CHCCHCHC on Ir(111)
functional: rev-vdW-DF2
remark: this method missed its lab check
E_f (vs. CH4(g), H2(g)): 4.63 eV

Ru(Me-amd)2(CO)2 adsorbed on Al-terminated RuAl(100), Me-amd: N,N'-dimethylacetamidinate
functional: optB88-vdW//rev-vdW-DF2
remark: the same calculation in rev-vdW-DF2 missed its lab check
adsorption energy E_ads (negative = bound): -2.43 eV
ΔEf (vs. Ru(s), CH4(g), NH3(g), H2O(g), H2(g)): 10.25 eV

O-site vacancy in amorphous quaternary In–Ga–Zn–O, In:Ga:Zn = 2:1:3, N = 162 atoms, sample 1
functional: r2SCAN + transition-state theory
remark: a learned potential made the glass; not checked against measurements; corrected for the glass's own relaxation
effective activation energy of defect diffusion, charge state +2, 100 to 400 °C: 1.79 eV
log10 of the Arrhenius prefactor of the diffusivity in cm²/s for charge +2 between 100 and 400 °C: -1.7

BF3/hydroxylated α-Al2O3(0001), bridging OH density 15.3 nm⁻², molecularly adsorbed at 0.73 per nm²
functional: RPBE-D3//r2SCAN+rVV10
remark: not checked against measurements
adsorption energy (negative if bound): -1.27 eV

alpha-quartz silica, C substituting for Si complexed with As substituting for Si (C_Si–As_Si), charge 0, spin 1/2, about C1 symmetry, nucleus: As with 4 O at 1.73 to 1.90 Å, part of the defect and with the most spin
functional: PBEsol on HSE06 geometries
remark: this charge is never the stable one
⁷⁵As NQCC: -77.3 MHz
local spin population from Voronoi analysis: 0.350 electrons

gas-phase reaction Al(CH3CH(CH3)O)(CH3)2 + cyclo[CH2SiH2CH2SiH2] → Al(CH2SiH2CH2SiH2CH3)(CH3CH(CH3)O)(CH3), second reactant: a molecular model of a carbosilane ring of two Si; surface modeled: a low-k organosilicate
functional: r2SCAN-D4//ωB97X-D3(BJ)
remark: not checked against measurements; another of the model's groups binds in the highest saddle, which may lie too low
H(TS) − H(separated reactants) at 298 K on the singlet (S = 0) surface: 79.8 kJ/mol

diamond cubic Si [Fd-3m], Bi on Si's site next to interstitial H, charge 0, C3v symmetry, local vibrational mode: the 2nd highest of 2, a bend or wag of H across its bond to Si, 2-fold degenerate
functional: HSE06 at r2SCAN's lattice
vibrational wavenumber in the harmonic approximation using a cell with 64 sites and a single k point: 832 1/cm

a-InGaZnO4 (cooling rate 270 K/ps), In atom (bonded to 6 O; 3.58 Å from the defect) at an O vacancy (charge +2; the missing O was bonded to 1 In, 1 Ga and 1 Zn; nearest metals Zn at 1.7 Å, In at 2.1 Å, Ga at 2.9 Å, Zn at 3.2 Å and Zn at 3.5 Å)
functional: HSE06 on r2SCAN geometries
remark: such values missed their lab check, which had only other elements; a learned potential made the glass; includes a lasting rearrangement of the glass
¹¹⁵In quadrupolar coupling constant C_Q: 187 MHz

(21-30)-plane 180° domain wall of wz-GaN, IDB* wall with one kink per 2.5 unit cells, moving by kink propagation, -1% biaxial strain in the basal plane
functional: r²SCAN
remark: not checked against measurements
σDW: 389 mJ/m²
domain-wall sideways-motion barrier per unit area (entire wall advancing one step): 224.8 mJ/m²
polarisation change across the domain wall: 275.1 μC/cm²

LaAlO3 with an amorphous structure, reaction La-O + NH3 → La-NH2 + H-O of one molecule with one La-O bond, for cleavage of one typical La–O bond of length 2.45 Å, La center bound to 6 O, departing O bound to 1 Al and 3 La, angles at O of 99°, 112° and 121° to the bond
functional: transition-state theory on r2SCAN+rVV10
remark: not checked against measurements; a learned potential made the glass; other bonds change too; the search is unsure in glasses with a metal; the attacked bond doesn't fully break; a higher saddle may lie on the way; no tunnelling or back reaction
common logarithm of the rate constant in s⁻¹ at T = 400 °C, given a molecule neighboring the bond: 12.1
log10 of the reaction rate per bond in s⁻¹ at 400 °C, in equilibrium with the gas at 1 bar: -10.2
common logarithm of the rate constant in s⁻¹ at T = 900 °C, given a molecule neighboring the bond: 12.5
log10 of the reaction rate per bond in s⁻¹ at 900 °C, in equilibrium with the gas at 1 bar: -4.0

the gas-phase dissociative ionization e⁻ + PdBr2 → PdBr + Br⁺ + 2 e⁻
functional: PBE0-D3(BJ)//ωB97X-D3(BJ)
remark: not checked against measurements
0 K thermochemical limit for the reaction: 13.60 eV

cubic carbon (C) [Fd-3m], Ni at a substitutional site (Ni_C), total magnetization (μB): 2 for q = 0, 3 for q = -1
functional: DD-r2SCAN
remark: the spin is unsure; such values missed their lab check
vertical PL energy, conduction band electron captured by the defect at q = 0: 2.74 eV
vertical photoionization energy for electron emission from charge state -1: 3.14 eV
vertical photoluminescence energy for hole capture at charge -1: 2.45 eV
optical ionization energy (vertical) for hole detrapping from charge 0: 2.85 eV

CH3CH(CH3)NCHCH3 adsorbed on Al/Ni-terminated NiAl(110)
functional: r2SCAN+rVV10//rev-vdW-DF2
remark: the same calculation in rev-vdW-DF2 missed its lab check
adsorption energy E_ads (negative = bound): -1.11 eV
formation energy relative to CH4(g), NH3(g) and H2(g): 4.02 eV

GaAs(111)B-2×2 free of foreign adsorbates, neutral Al atom on Ga's site, 1.66 nm² slab cell
functional: r2SCAN+rVV10
remark: this method missed its lab check
segregation energy from the 6th to the 2nd atomic layer, negative if favorable: 0.00 eV
energy of the atom in the fourth layer relative to the sixth layer: -0.01 eV

gas-phase dissociation AlMe(NH2)⁻ → AlMe + NH2⁻
functional: ωB97M-V//ωB97X-D3(BJ)
remark: not checked against measurements
dissociation energy at 0 K: 3.16 eV

BCl + Cl⁺ + 2e⁻ channel in the electron ionization of gas-phase BCl2
functional: ωB97M-V//ωB97X-D3(BJ)
remark: not checked against measurements
0 K thermochemical limit for the reaction: 16.37 eV

antiparallel bilayer HfS2 sliding from AbC AcB to AbC BaC stacking, εxx = εyy = +2%, atomic planes listed from the bottom, A/B/C for anions and a/b/c for cations
functional: r2SCAN+rVV10
remark: not checked against measurements
shear DW energy (FK model): 0.677 eV/nm
tensile domain wall energy γDW from the Frenkel-Kontorova model: 1.033 eV/nm
width of a tensile domain wall in the Frenkel–Kontorova model: 7.39 nm

reaction Se(SiH3)(g) + e⁻ → Se(g) + SiH3⁺(g) + 2e⁻
functional: B2GP-PLYP-D3(BJ)//ωB97X-D3(BJ)
remark: not checked against measurements
0 K thermochemical limit for the reaction: 11.14 eV

Al2SiO5 with an amorphous structure, reaction Si-O + H2O → Si-OH + H-O of one molecule with one Si-O bond, at one typical 1.66 Å bond of the attacked SiO4 unit, leaving O shared by 1 Si and 2 Al, its other bonds at 106° and 116° to this one
functional: r2SCAN+rVV10
remark: this method missed its lab check on reaction energies; a learned potential made the glass; other bonds change too; the search is unsure in glasses with a metal; the attacked bond doesn't fully break
reaction energy relative to the gas-phase molecule and the pristine glass (negative = exothermic): 0.86 eV

an adatom of Se on free-standing monolayer WSe2 (2H) under 2% biaxial compression
functional: HSE06
remark: not checked against measurements
binding energy of the free neutral atom to the sheet (positive if bound): 0.91 eV

zinc-blende indium phosphide [F-43m], As substituting for In (As_In), 1 × 10²⁰ neutral defects per cubic centimeter
functional: r2SCAN + T-matrix and Boltzmann transport
remark: this method missed its lab check
κL reduction at room temperature: 74 %
defect contribution to the thermal resistivity at room temperature: 45 m K/kW

7.6×10²⁰ cm⁻³ As-doped SiC (polytype 3C, F-43m, Si-site dopant fraction 1.56%), periodically doped with neutral impurities, r2SCAN cell parameters from before doping, excluding SOC
functional: r²SCAN
remark: not checked against measurements
Fermi level relative to the conduction band minimum of the undoped host at the same electron concentration with a jellium background: 0.422 eV

gas-phase reaction AlH(CH3)I → AlHI + CH3
functional: r2SCAN-D4//PBE0-D3(BJ)
remark: not checked against measurements
enthalpy of reaction at 298 K: 312.8 kJ/mol

surface reaction CH3CHC(O)CHCCHC(ads) + O(ads) → CH2CHC(O)CHCCHC(ads) + OH(ads) on Ru(0001)
functional: optB88-vdW//rev-vdW-DF2
remark: the same calculation in rev-vdW-DF2 missed its lab check
E_act vs. separately adsorbed reactants: 1.43 eV